Relaxed structures from a DFT study of these cases:
- a Si dangling bond (backed by three Si) with added F near the interface of HfSiO4 on Si(001)
- a Si dangling bond (backed by three Si) near the interface of HfSiO4 on Si(001)

They can include metastable forms and reference structures, such as a clean host or a free molecule. Learned potentials proposed many of the starting structures, and made any amorphous part.

A periodic cell (FH3Hf19O88Si123, charge +2), relaxed in r2SCAN:
234
Lattice="10.8885 0 0 0 10.8885 0 -1.2979 0.0441 32.6726" pbc="T T T"
O 9.247 1.434 0.146
O 1.202 3.934 0.068
O 3.611 6.826 0.093
Si 0.256 5.231 0.433
Si 4.835 5.772 0.421
Si 5.627 10.254 0.426
Si 8.105 2.511 0.618
Si 7.44 8.653 0.639
Si 10.358 0.358 0.68
Si 2.283 2.882 0.731
Si 2.554 7.934 0.708
Si 6.481 1.244 1.746
Si 9.335 4.188 1.716
Si 6.46 6.864 1.79
Si 3.846 9.539 1.838
Si 3.849 4.151 1.885
Si 9.204 9.575 1.879
Si 1.046 1.42 2.04
Si 1.11 6.73 2.045
Si 5.195 2.687 3.137
Si 7.897 5.487 3.083
Si 10.568 8.172 3.214
Si 2.471 10.888 3.22
Si 7.85 0.029 3.264
Si 10.58 2.855 3.279
Si 5.132 8.162 3.264
Si 2.51 5.428 3.368
Si 6.569 4.083 4.479
Si 3.812 1.388 4.559
Si 9.227 1.425 4.578
Si 9.197 6.819 4.551
Si 1.087 9.525 4.555
Si 6.504 9.535 4.605
Si 1.086 4.105 4.669
Si 3.831 6.827 4.672
Si 10.614 0.031 5.908
Si 7.878 2.767 5.947
Si 5.224 5.427 5.932
Si 5.148 0.026 5.954
Si 2.449 2.71 5.975
Si 10.579 5.492 5.956
Si 2.431 8.195 5.975
Si 7.868 8.169 5.957
Si 1.076 1.355 7.317
Si 6.521 1.391 7.287
Si 3.828 4.094 7.282
Si 9.242 4.112 7.316
Si 1.06 6.837 7.304
Si 6.534 6.798 7.327
Si 3.793 9.558 7.324
Si 9.253 9.552 7.265
Si 7.884 0.013 8.64
Si 2.448 5.465 8.638
Si 2.432 0.014 8.712
Si -0.283 2.736 8.682
Si 5.172 2.746 8.669
Si 7.892 5.455 8.718
Si -0.291 8.203 8.666
Si 5.155 8.176 8.687
Si 3.823 1.393 10.019
Si 9.217 1.367 10.013
Si 1.108 4.109 10.004
Si 3.776 6.816 10.03
Si 9.254 6.848 10.032
Si 1.069 9.523 10.046
Si 6.541 9.545 10.019
Si 6.512 4.089 10.054
Si 5.18 0.031 11.39
Si 7.852 2.695 11.423
Si 2.491 2.778 11.393
Si -0.249 5.483 11.372
Si 5.142 5.468 11.414
Si 2.425 8.165 11.437
Si 7.884 8.185 11.425
Si -0.318 10.888 11.383
Si 1.104 1.371 12.623
Si 9.246 4.116 12.651
Si 3.832 9.551 12.719
Si 6.486 1.352 12.835
Si 3.831 4.119 12.821
Si 1.073 6.797 12.813
Si 6.489 6.834 12.76
Si 9.228 9.548 12.79
Si 2.438 0.041 14.028
Si -0.235 2.753 13.95
Si 7.857 5.397 14.059
Si 5.155 2.744 14.249
Si 2.472 5.476 14.217
Si -0.32 8.163 14.168
Si 5.164 8.238 14.165
Si 7.841 10.855 14.21
Si 9.305 1.43 15.284
Si 1.065 4.032 15.413
Si 9.087 6.825 15.429
Si 1.142 9.548 15.394
Si 3.671 1.391 15.502
Si 6.603 4.073 15.578
Si 3.849 6.867 15.568
Si 6.527 9.491 15.683
Si -0.153 0.169 16.605
Si -0.488 5.305 16.613
Si 5.616 5.86 16.738
Si 8.364 2.949 16.819
Si 4.896 10.795 16.844
Si 1.998 2.432 16.917
Si 7.322 7.534 16.919
Si 2.722 8.534 16.854
O 9.373 4.189 17.232
O 0.889 1.252 17.311
O 3.846 9.644 17.482
H 9.967 10.318 17.632
O 0.325 6.197 17.673
O 5.353 0.813 18.124
O 8.215 2.018 18.104
H 5.24 5.49 18.123
O 2.039 8.237 18.294
O 2.346 2.963 18.389
O 7.63 7.539 18.513
Hf 0.573 7.177 19.346
O 3.142 0.643 19.625
Si 4.775 1.002 19.628
O -0.312 0.448 19.85
O 9.902 8.572 19.785
Hf 8.836 1.71 19.994
O 9.809 5.888 20.011
Hf 3.188 9.435 20.004
Hf 1.517 2.112 20.063
O 4.148 7.742 20.055
O 5.083 2.455 20.232
O -0.112 3.269 20.169
O 7.491 0.389 20.315
O 4.345 5.054 20.251
O 1.953 6.253 20.317
O 8.321 3.636 20.432
Hf 8.233 7.29 20.407
O 1.254 9.193 20.39
Si -0.243 9.842 20.538
O 5.186 10.543 20.499
Si 9.704 4.392 20.733
Si 3.526 6.381 20.728
Si 4.259 3.636 21.027
O 2.712 3.198 21.123
O 7.592 8.993 21.294
Si 6.612 10.364 21.473
O 7.042 6.226 21.67
O 1.39 0.953 21.91
O 9.325 1.665 22.111
O 3.162 9.771 22.093
O -0.642 9.917 22.095
O 9.935 4.734 22.307
O 3.63 6.599 22.304
O 9.296 7.364 22.35
O 4.917 3.891 22.514
O 5.727 9.246 22.626
O 6.91 0.579 22.673
Si 2.667 0.312 22.76
O 3.839 1.366 22.924
Si 8.019 1.675 23.141
Si 9.661 6.042 23.236
Hf 7.348 8.009 23.229
Hf -0.188 0.397 23.354
O 7.353 3.123 23.384
Hf 6.559 5.037 23.362
Hf 4.142 8.183 23.373
O 5.738 6.968 23.931
O 2.088 7.999 24.04
O 1.846 0.034 24.139
O 8.25 5.928 24.072
Hf 4.566 2.693 24.223
O 0.053 6.188 24.181
O 8.911 1.006 24.365
O 7.83 9.162 24.675
Si 1.347 6.82 24.894
O 5.663 1.308 25.029
O -0.239 10.022 24.974
O 5.618 4.386 25.175
O 2.449 5.667 25.216
O 3.973 9.235 25.179
O 2.999 3.113 25.342
Hf 1.743 9.431 25.756
Hf 8.858 10.331 25.824
Si 2.518 4.393 26.216
O 0.963 7.674 26.216
Si 5.904 1.104 26.593
Si 4.534 9.276 26.702
O 7.444 0.697 26.923
O 1.055 4.288 26.931
O -1.058 1.183 26.955
O 5.647 8.159 27.064
O 5.069 10.732 27.106
Hf 5.707 4.431 27.227
O 5.617 2.503 27.313
O 1.185 10.611 27.257
O 8.975 9.182 27.42
O 3.577 4.611 27.457
O 3.155 9.109 27.524
O 7.622 4.724 27.742
Si 0.201 0.785 27.832
O 1.135 2.023 28.391
O 5.181 6.147 28.649
Si 5.796 7.655 28.627
Hf 8.397 1.113 28.687
Hf 0.595 4.1 28.778
O 9.566 3.222 28.893
Si 8.456 8.902 28.918
Si 8.644 4.615 28.991
O 7.379 7.683 28.994
O 3.546 0.855 29.054
O -0.925 5.627 29.057
O -0.601 0.332 29.203
O 5.248 3.816 29.547
O 7.83 10.283 29.474
Si 2.317 1.703 29.57
O 1.618 5.724 29.638
O 4.886 8.576 29.573
Hf 3.336 9.785 29.642
Hf 3.674 5.052 29.689
O 7.171 2.086 29.805
O -1.095 8.526 29.828
O 2.405 3.314 29.898
O 1.603 8.771 29.918
O 7.723 4.567 30.337
Si 6.546 3.418 30.431
Hf 0.171 7.026 30.368
O 1.589 0.663 30.597
Hf 0.194 10.104 30.726
O 3.984 5.386 31.589
O 3.856 10.261 31.557
O -0.942 6.106 31.715
F 6.663 8.222 31.868
O 6.109 3.212 31.97
O 0.408 8.428 32.056
O -1.022 10.795 32.061
H 1.685 2.21 32.32

A periodic cell (FH3Hf19O88Si123), relaxed in r2SCAN:
234
Lattice="10.8885 0 0 0 10.8885 0 -1.2979 0.0441 32.6726" pbc="T T T"
O 9.25 1.432 0.145
O 1.208 3.938 0.071
O 3.603 6.823 0.081
Si 4.83 5.773 0.437
Si 5.629 10.255 0.441
Si 0.256 5.228 0.454
Si 8.11 2.506 0.633
Si 10.359 0.355 0.691
Si 2.286 2.886 0.748
Si 2.555 7.931 0.722
Si 7.44 8.652 0.658
Si 9.334 4.185 1.733
Si 6.482 1.245 1.763
Si 6.458 6.863 1.806
Si 3.846 9.539 1.849
Si 3.85 4.152 1.904
Si 9.207 9.574 1.894
Si 1.049 1.417 2.048
Si 1.11 6.731 2.059
Si 7.898 5.485 3.098
Si 5.196 2.69 3.152
Si 10.57 8.172 3.231
Si 2.472 10.888 3.232
Si 7.853 0.027 3.278
Si 10.585 2.85 3.291
Si 5.131 8.162 3.278
Si 2.51 5.431 3.384
Si 6.569 4.085 4.504
Si 3.812 1.388 4.579
Si 9.23 1.425 4.6
Si 9.198 6.819 4.572
Si 1.09 9.526 4.575
Si 6.504 9.536 4.626
Si 1.086 4.105 4.687
Si 3.831 6.83 4.694
Si 10.618 0.033 5.919
Si 5.223 5.431 5.944
Si 5.149 0.027 5.964
Si 2.448 2.712 5.985
Si 7.883 2.766 5.958
Si 10.581 5.49 5.966
Si 2.433 8.197 5.99
Si 7.868 8.17 5.969
Si 1.078 1.357 7.34
Si 6.523 1.393 7.306
Si 3.826 4.096 7.302
Si 9.244 4.114 7.338
Si 1.059 6.837 7.325
Si 3.794 9.561 7.348
Si 9.255 9.554 7.284
Si 6.534 6.8 7.351
Si 7.887 0.016 8.645
Si 2.447 5.466 8.644
Si 2.435 0.017 8.72
Si -0.281 2.74 8.689
Si 5.176 2.749 8.672
Si 7.896 5.457 8.723
Si -0.288 8.204 8.671
Si 5.157 8.178 8.695
Si 3.828 1.4 10.036
Si 9.218 1.37 10.03
Si 1.109 4.112 10.025
Si 3.774 6.816 10.047
Si 9.258 6.851 10.05
Si 6.546 9.548 10.038
Si 6.513 4.093 10.07
Si 1.066 9.527 10.063
Si 5.188 0.036 11.387
Si 7.852 2.7 11.423
Si 2.497 2.78 11.388
Si -0.249 5.488 11.374
Si 5.143 5.471 11.411
Si 2.423 8.166 11.435
Si 7.891 8.19 11.426
Si -0.315 10.894 11.382
Si 1.106 1.38 12.634
Si 9.25 4.116 12.666
Si 3.833 9.557 12.723
Si 3.832 4.122 12.832
Si 1.071 6.805 12.829
Si 6.497 6.832 12.77
Si 9.234 9.558 12.806
Si 6.49 1.355 12.851
Si -0.226 2.757 13.932
Si 2.443 0.042 14.008
Si 7.856 5.402 14.047
Si 5.171 8.247 14.147
Si 5.155 2.746 14.245
Si 2.471 5.476 14.21
Si -0.319 8.174 14.171
Si 7.851 10.865 14.216
Si 9.32 1.451 15.298
Si 1.056 4.038 15.424
Si 9.089 6.824 15.439
Si 1.154 9.567 15.408
Si 3.669 1.381 15.511
Si 6.606 4.076 15.581
Si 3.858 6.874 15.556
Si 6.523 9.497 15.692
Si -0.127 0.197 16.612
Si -0.497 5.304 16.59
Si 5.626 5.877 16.721
Si 8.36 2.969 16.799
Si 2.738 8.529 16.83
Si 4.898 10.793 16.831
Si 2.014 2.447 16.893
Si 7.322 7.546 16.895
O 9.364 4.204 17.256
O 0.901 1.276 17.38
O 3.85 9.642 17.532
H 9.981 10.337 17.628
O 0.323 6.184 17.68
O 5.354 0.823 18.117
O 8.202 2.042 18.103
H 5.253 5.521 18.112
O 2.069 8.213 18.291
O 2.375 2.987 18.375
O 7.626 7.541 18.508
Hf 0.574 7.171 19.32
O 3.143 0.646 19.623
Si 4.776 1.003 19.613
O -0.322 0.455 19.842
O 9.904 8.568 19.778
Hf 3.187 9.42 19.9
Hf 8.829 1.726 19.961
Hf 1.508 2.101 19.983
O 9.803 5.89 20.012
O 4.147 7.736 20.097
O 5.082 2.451 20.236
O -0.124 3.266 20.15
O 7.5 0.39 20.306
O 4.325 5.049 20.256
O 1.936 6.255 20.332
O 1.261 9.22 20.349
O 8.313 3.642 20.449
Hf 8.233 7.294 20.375
Si -0.239 9.848 20.514
O 5.192 10.54 20.478
Si 9.703 4.392 20.725
Si 3.507 6.372 20.742
Si 4.233 3.622 21.014
O 2.691 3.173 21.097
O 7.59 8.992 21.281
Si 6.612 10.367 21.449
O 7.035 6.228 21.663
O 1.378 0.952 21.89
O 9.325 1.666 22.109
O 3.161 9.764 22.058
O -0.636 9.91 22.076
O 9.946 4.733 22.3
O 3.612 6.572 22.323
O 9.286 7.364 22.355
O 4.893 3.884 22.506
O 5.728 9.25 22.614
Si 2.658 0.3 22.719
O 6.906 0.576 22.659
O 3.828 1.357 22.921
Si 8.013 1.675 23.126
Si 9.651 6.037 23.229
Hf 7.338 8.009 23.206
Hf -0.19 0.401 23.32
Hf 6.542 5.044 23.334
Hf 4.122 8.196 23.33
O 7.33 3.117 23.373
O 5.728 6.97 23.908
O 2.071 7.997 24.025
O 8.24 5.904 24.062
O 1.844 10.907 24.107
Hf 4.564 2.684 24.204
O 0.036 6.184 24.188
O 8.899 1.003 24.356
O 7.833 9.146 24.671
Si 1.335 6.822 24.886
O 5.666 1.305 25.021
O -0.241 10.027 24.959
O 5.613 4.384 25.173
O 2.436 5.669 25.218
O 3.967 9.218 25.164
O 3 3.116 25.332
Hf 1.738 9.436 25.73
Hf 8.857 10.329 25.803
Si 2.52 4.392 26.211
O 0.955 7.682 26.205
Si 5.903 1.097 26.585
Si 4.524 9.265 26.69
O 7.442 0.691 26.92
O 1.06 4.28 26.936
O -1.058 1.185 26.954
O 5.641 8.15 27.054
O 5.066 10.722 27.089
Hf 5.705 4.422 27.216
O 1.197 10.631 27.224
O 5.61 2.493 27.309
O 8.983 9.187 27.413
O 3.58 4.61 27.451
O 3.15 9.105 27.517
O 7.624 4.711 27.736
Si 0.204 0.782 27.824
O 1.132 2.019 28.398
O 5.189 6.139 28.647
Si 5.799 7.648 28.616
Hf 8.403 1.101 28.682
Hf 0.598 4.098 28.784
O 9.569 3.212 28.893
Si 8.467 8.896 28.909
Si 8.645 4.603 28.988
O 7.385 7.678 28.974
O 3.541 0.85 29.057
O -0.925 5.617 29.057
O -0.592 0.311 29.192
O 7.835 10.273 29.469
Si 2.314 1.699 29.577
O 5.247 3.807 29.552
O 1.619 5.72 29.642
O 4.894 8.57 29.564
Hf 3.68 5.048 29.702
Hf 3.346 9.781 29.657
O 7.173 2.079 29.791
O -1.089 8.514 29.824
O 2.408 3.311 29.898
O 1.613 8.775 29.924
O 7.722 4.558 30.332
Si 6.548 3.406 30.434
Hf 0.174 7.02 30.393
O 1.584 0.666 30.606
Hf 0.195 10.101 30.739
O 3.978 5.386 31.594
O 3.866 10.256 31.56
O -0.941 6.097 31.722
F 6.654 8.227 31.876
O 6.117 3.197 31.97
O 0.407 8.426 32.059
O -1.032 10.795 32.054
H 1.691 2.224 32.33

A periodic cell (FH3Hf19O88Si123, charge +1, net moment 1 μB), relaxed in r2SCAN:
234
Lattice="10.8885 0 0 0 10.8885 0 -1.2979 0.0441 32.6726" pbc="T T T"
O 9.249 1.432 0.146
O 1.206 3.936 0.07
O 3.607 6.824 0.087
Si 0.257 5.229 0.445
Si 4.833 5.772 0.43
Si 5.628 10.254 0.434
Si 8.108 2.508 0.626
Si 7.44 8.652 0.65
Si 10.359 0.356 0.686
Si 2.285 2.883 0.74
Si 2.555 7.932 0.716
Si 9.335 4.186 1.725
Si 6.482 1.244 1.755
Si 6.459 6.863 1.799
Si 3.846 9.538 1.844
Si 3.85 4.151 1.895
Si 9.207 9.574 1.887
Si 1.048 1.418 2.045
Si 1.111 6.73 2.053
Si 5.196 2.688 3.145
Si 7.898 5.485 3.09
Si 10.57 8.172 3.223
Si 2.472 10.888 3.226
Si 7.853 0.027 3.271
Si 10.584 2.852 3.285
Si 5.132 8.161 3.271
Si 2.511 5.429 3.376
Si 6.57 4.084 4.492
Si 3.812 1.388 4.569
Si 9.229 1.425 4.59
Si 9.198 6.818 4.561
Si 1.089 9.525 4.565
Si 6.505 9.535 4.616
Si 1.086 4.105 4.679
Si 3.831 6.828 4.683
Si 10.617 0.032 5.913
Si 5.224 5.429 5.937
Si 5.149 0.026 5.958
Si 2.449 2.711 5.979
Si 7.882 2.766 5.952
Si 10.581 5.491 5.96
Si 2.432 8.196 5.982
Si 7.868 8.169 5.962
Si 1.078 1.356 7.328
Si 6.522 1.392 7.296
Si 3.827 4.095 7.292
Si 9.243 4.113 7.326
Si 1.06 6.838 7.314
Si 6.534 6.799 7.338
Si 3.794 9.56 7.335
Si 9.255 9.553 7.274
Si 7.886 0.015 8.642
Si 2.448 5.466 8.64
Si 2.434 0.015 8.716
Si -0.282 2.738 8.685
Si 5.174 2.748 8.67
Si 7.894 5.456 8.72
Si -0.289 8.204 8.668
Si 5.157 8.177 8.69
Si 3.826 1.397 10.027
Si 9.218 1.369 10.021
Si 1.109 4.111 10.013
Si 3.775 6.817 10.037
Si 9.255 6.85 10.04
Si 6.543 9.547 10.027
Si 6.512 4.092 10.061
Si 1.068 9.526 10.054
Si 5.184 0.034 11.388
Si 7.852 2.698 11.422
Si 2.494 2.78 11.39
Si -0.249 5.486 11.372
Si 5.143 5.47 11.412
Si 2.424 8.166 11.436
Si 7.887 8.188 11.425
Si -0.317 10.891 11.382
Si 1.105 1.376 12.628
Si 9.248 4.117 12.657
Si 3.833 9.555 12.72
Si 6.487 1.354 12.842
Si 3.831 4.121 12.826
Si 1.072 6.801 12.821
Si 6.492 6.834 12.764
Si 9.231 9.553 12.798
Si -0.231 2.756 13.942
Si 2.44 0.042 14.019
Si 7.857 5.4 14.053
Si 5.155 2.745 14.247
Si 2.472 5.477 14.213
Si -0.319 8.169 14.169
Si 5.167 8.243 14.157
Si 7.845 10.86 14.212
Si 9.311 1.441 15.289
Si 1.061 4.036 15.417
Si 9.087 6.825 15.433
Si 1.148 9.557 15.401
Si 3.669 1.386 15.507
Si 6.604 4.075 15.579
Si 3.853 6.871 15.563
Si 6.525 9.495 15.688
Si -0.142 0.183 16.606
Si -0.492 5.305 16.601
Si 5.62 5.869 16.729
Si 8.363 2.959 16.809
Si 2.73 8.532 16.843
Si 4.896 10.794 16.838
Si 2.005 2.44 16.906
Si 7.322 7.54 16.907
O 9.369 4.196 17.242
O 0.893 1.264 17.342
O 3.848 9.644 17.509
H 9.972 10.328 17.628
O 0.323 6.192 17.676
O 5.353 0.819 18.121
O 8.209 2.031 18.103
H 5.246 5.505 18.117
O 2.054 8.226 18.295
O 2.358 2.974 18.383
O 7.628 7.54 18.511
Hf 0.573 7.174 19.334
O 3.142 0.646 19.624
Si 4.775 1.003 19.62
O -0.317 0.451 19.845
O 9.902 8.57 19.782
Hf 8.832 1.718 19.977
Hf 1.513 2.108 20.027
O 9.806 5.889 20.012
Hf 3.186 9.427 19.95
O 4.148 7.738 20.077
O 5.082 2.453 20.235
O -0.118 3.268 20.161
O 7.495 0.39 20.31
O 4.335 5.052 20.254
O 1.945 6.254 20.324
O 8.316 3.639 20.44
Hf 8.232 7.292 20.392
O 1.257 9.205 20.37
Si -0.241 9.845 20.527
O 5.189 10.542 20.488
Si 9.702 4.392 20.729
Si 3.517 6.377 20.736
Si 4.246 3.629 21.022
O 2.702 3.187 21.112
O 7.591 8.993 21.288
Si 6.611 10.366 21.461
O 7.038 6.227 21.666
O 1.384 0.953 21.9
O 9.325 1.665 22.109
O 3.161 9.767 22.073
O -0.64 9.914 22.086
O 9.939 4.734 22.304
O 3.621 6.585 22.314
O 9.29 7.364 22.352
O 4.905 3.887 22.511
O 5.728 9.249 22.62
Si 2.663 0.305 22.739
O 6.908 0.578 22.665
O 3.833 1.361 22.922
Si 8.017 1.676 23.133
Si 9.656 6.04 23.233
Hf 7.343 8.009 23.218
Hf -0.189 0.399 23.338
Hf 6.55 5.041 23.349
O 7.343 3.121 23.378
Hf 4.132 8.189 23.351
O 5.732 6.969 23.919
O 2.08 7.998 24.032
O 8.244 5.917 24.068
O 1.845 10.913 24.122
Hf 4.564 2.688 24.215
O 0.045 6.186 24.184
O 8.905 1.004 24.36
O 7.832 9.155 24.672
Si 1.341 6.821 24.89
O 5.664 1.306 25.025
O -0.24 10.025 24.966
O 5.615 4.385 25.174
O 2.442 5.667 25.217
O 3.97 9.227 25.171
O 2.999 3.114 25.337
Hf 1.741 9.433 25.743
Hf 8.858 10.331 25.814
Si 2.519 4.392 26.214
O 0.959 7.678 26.21
Si 5.903 1.101 26.589
Si 4.53 9.27 26.696
O 7.443 0.694 26.922
O 1.057 4.284 26.934
O -1.058 1.184 26.955
O 5.644 8.153 27.058
O 5.068 10.726 27.097
Hf 5.706 4.426 27.223
O 1.191 10.621 27.24
O 5.613 2.497 27.311
O 8.979 9.184 27.416
O 3.579 4.611 27.454
O 3.153 9.107 27.52
O 7.623 4.717 27.74
Si 0.203 0.783 27.828
O 1.134 2.021 28.395
O 5.185 6.143 28.649
Si 5.798 7.651 28.621
Hf 8.4 1.107 28.685
Hf 0.597 4.099 28.782
O 9.568 3.216 28.894
Si 8.462 8.899 28.914
Si 8.644 4.609 28.99
O 7.382 7.68 28.984
O 3.543 0.852 29.055
O -0.925 5.622 29.058
O -0.596 0.321 29.197
O 7.832 10.278 29.471
Si 2.315 1.701 29.574
O 5.248 3.811 29.55
O 1.619 5.722 29.641
O 4.89 8.573 29.567
Hf 3.677 5.05 29.697
Hf 3.341 9.783 29.65
O 7.172 2.082 29.798
O -1.092 8.52 29.826
O 2.407 3.312 29.898
O 1.609 8.773 29.921
O 7.723 4.562 30.335
Si 6.547 3.412 30.433
Hf 0.172 7.022 30.381
O 1.587 0.664 30.602
Hf 0.195 10.103 30.733
O 3.981 5.386 31.592
O 3.862 10.258 31.558
O -0.941 6.101 31.72
F 6.658 8.225 31.873
O 6.113 3.204 31.971
O 0.408 8.427 32.058
O -1.027 10.794 32.057
H 1.688 2.217 32.326

A periodic cell (FH3Hf19O88Si123), relaxed in HSE06:
234
Lattice="10.8885 0 0 0 10.8885 0 -1.2979 0.0441 32.6726" pbc="T T T"
O 1.196 3.935 0.106
O 3.604 6.821 0.109
O 9.253 1.425 0.169
Si 4.825 5.768 0.45
Si 0.25 5.227 0.474
Si 5.623 10.251 0.458
Si 8.112 2.5 0.641
Si 10.358 0.348 0.712
Si 2.551 7.928 0.734
Si 7.431 8.652 0.685
Si 2.278 2.885 0.771
Si 9.33 4.182 1.746
Si 6.482 1.242 1.771
Si 6.451 6.858 1.821
Si 3.846 4.151 1.919
Si 3.842 9.533 1.865
Si 9.2 9.575 1.916
Si 1.045 1.414 2.068
Si 1.105 6.732 2.072
Si 7.894 5.482 3.108
Si 5.195 2.686 3.16
Si 10.565 8.171 3.244
Si 2.471 10.885 3.245
Si 7.847 0.029 3.291
Si 10.58 2.849 3.303
Si 5.127 8.158 3.289
Si 2.507 5.432 3.395
Si 6.567 4.082 4.51
Si 3.811 1.386 4.585
Si 9.226 1.425 4.609
Si 9.194 6.816 4.579
Si 1.087 9.524 4.583
Si 6.5 9.534 4.633
Si 1.083 4.104 4.694
Si 3.827 6.828 4.704
Si 10.616 0.032 5.921
Si 5.222 5.428 5.946
Si 5.147 0.025 5.968
Si 2.447 2.711 5.986
Si 7.88 2.766 5.963
Si 10.579 5.489 5.969
Si 2.43 8.196 5.995
Si 7.865 8.168 5.972
Si 1.076 1.356 7.338
Si 6.52 1.392 7.306
Si 3.825 4.095 7.3
Si 9.242 4.114 7.338
Si 1.057 6.837 7.325
Si 6.532 6.799 7.35
Si 3.791 9.561 7.348
Si 9.254 9.553 7.282
Si 7.886 0.015 8.639
Si 2.446 5.465 8.638
Si 2.432 0.017 8.717
Si -0.283 2.738 8.683
Si 5.173 2.749 8.667
Si 7.894 5.457 8.72
Si -0.29 8.205 8.666
Si 5.155 8.177 8.69
Si 3.825 1.401 10.028
Si 9.217 1.37 10.022
Si 1.108 4.111 10.015
Si 3.772 6.816 10.038
Si 9.256 6.851 10.041
Si 6.545 9.547 10.028
Si 6.511 4.092 10.063
Si 1.064 9.527 10.056
Si 5.186 0.036 11.371
Si 7.85 2.698 11.411
Si 2.496 2.781 11.378
Si -0.25 5.486 11.358
Si 5.142 5.471 11.399
Si 2.422 8.165 11.423
Si 7.889 8.189 11.413
Si -0.318 10.894 11.371
Si 1.104 1.38 12.62
Si 9.249 4.116 12.647
Si 3.834 9.558 12.705
Si 6.487 1.353 12.834
Si 3.832 4.122 12.817
Si 1.07 6.801 12.811
Si 6.495 6.831 12.754
Si 9.231 9.557 12.79
Si -0.231 2.758 13.913
Si 2.447 0.043 13.987
Si 7.855 5.401 14.026
Si -0.32 8.17 14.145
Si 5.172 8.247 14.126
Si 5.156 2.747 14.226
Si 2.471 5.476 14.19
Si 7.843 10.86 14.196
Si 9.311 1.449 15.27
Si 1.056 4.039 15.4
Si 9.087 6.823 15.413
Si 1.155 9.559 15.372
Si 3.67 1.383 15.489
Si 3.861 6.877 15.53
Si 6.609 4.075 15.556
Si 6.519 9.492 15.674
Si -0.13 0.189 16.564
Si -0.499 5.305 16.562
Si 5.63 5.878 16.688
Si 8.361 2.966 16.778
Si 2.738 8.532 16.805
Si 4.894 10.792 16.813
Si 2.006 2.439 16.863
Si 7.327 7.544 16.875
O 9.363 4.202 17.215
O 0.901 1.262 17.314
O 3.842 9.647 17.506
H 9.99 10.333 17.591
O 0.308 6.183 17.659
O 5.348 0.815 18.103
O 8.211 2.055 18.09
H 5.246 5.516 18.075
O 2.071 8.213 18.262
O 2.35 2.968 18.35
O 7.638 7.537 18.485
Hf 0.583 7.17 19.293
O 3.151 0.652 19.617
Si 4.782 1.006 19.601
O -0.326 0.454 19.823
O 9.915 8.564 19.764
Hf 3.194 9.425 19.884
Hf 8.83 1.73 19.95
Hf 1.521 2.113 19.986
O 9.813 5.891 20.005
O 4.148 7.741 20.066
O 5.085 2.456 20.218
O -0.117 3.266 20.151
O 4.339 5.059 20.25
O 7.497 0.402 20.301
O 1.95 6.26 20.302
O 1.268 9.225 20.318
O 8.328 3.646 20.441
Hf 8.241 7.297 20.356
Si -0.231 9.849 20.494
O 5.196 10.546 20.469
Si 9.714 4.396 20.718
Si 3.515 6.383 20.72
Si 4.248 3.631 21.002
O 2.708 3.186 21.083
O 7.59 8.994 21.263
Si 6.617 10.37 21.438
O 7.053 6.236 21.657
O 1.383 0.958 21.879
O 3.164 9.771 22.047
O 9.325 1.661 22.1
O -0.619 9.911 22.053
O 9.954 4.741 22.291
O 3.615 6.602 22.296
O 9.289 7.368 22.34
O 4.905 3.884 22.495
O 5.735 9.252 22.603
Si 2.657 0.303 22.709
O 6.915 0.57 22.653
O 3.816 1.364 22.927
Si 8.017 1.672 23.118
Si 9.657 6.045 23.214
Hf 7.344 8.01 23.189
Hf -0.191 0.398 23.305
Hf 6.557 5.044 23.325
Hf 4.129 8.203 23.328
O 7.338 3.113 23.363
O 5.735 6.969 23.886
O 8.249 5.908 24.049
O 2.085 7.993 24.031
O 1.835 10.903 24.089
Hf 4.558 2.694 24.2
O 0.042 6.193 24.17
O 8.905 1.001 24.345
O 7.851 9.134 24.661
Si 1.333 6.825 24.884
O -0.244 10.037 24.948
O 5.655 1.319 25.022
O 5.622 4.386 25.163
O 2.424 5.671 25.229
O 3.959 9.224 25.169
O 3.002 3.13 25.33
Hf 1.729 9.442 25.72
Hf 8.854 10.326 25.796
Si 2.518 4.395 26.217
O 0.942 7.691 26.191
Si 5.899 1.103 26.58
Si 4.508 9.279 26.696
O 7.434 0.682 26.913
O 1.067 4.271 26.946
O -1.072 1.182 26.965
O 5.617 8.16 27.06
O 5.053 10.736 27.084
Hf 5.706 4.427 27.211
O 1.184 10.646 27.205
O 5.624 2.5 27.306
O 8.98 9.195 27.416
O 3.585 4.612 27.45
O 3.136 9.126 27.52
O 7.621 4.716 27.74
Si 0.194 0.78 27.828
O 1.117 2.015 28.411
O 5.18 6.141 28.646
Si 5.782 7.653 28.617
Hf 8.396 1.097 28.677
Hf 0.59 4.095 28.788
O 9.562 3.211 28.889
Si 8.46 8.898 28.908
Si 8.639 4.597 28.989
O 7.368 7.692 28.966
O 3.522 0.846 29.078
O -0.931 5.606 29.069
O -0.599 0.306 29.193
O 7.835 10.273 29.47
Si 2.294 1.694 29.589
O 5.248 3.813 29.564
O 4.874 8.565 29.566
Hf 3.676 5.041 29.712
O 1.608 5.713 29.652
Hf 3.335 9.782 29.677
O 7.171 2.08 29.787
O -1.102 8.506 29.829
O 2.396 3.307 29.897
O 1.598 8.786 29.932
O 7.721 4.551 30.332
Si 6.55 3.401 30.437
Hf 0.159 7.012 30.404
O 1.566 0.666 30.618
Hf 0.178 10.098 30.748
O 3.961 5.38 31.605
O 3.858 10.251 31.58
O -0.939 6.089 31.741
F 6.646 8.227 31.907
O 6.129 3.187 31.974
O 0.412 8.416 32.063
O -1.034 10.779 32.081
H 1.673 2.23 32.344
